MgCd3Se4 in P3m1
functional: DD-r2SCANH
computed bandgap energy: 2.41 eV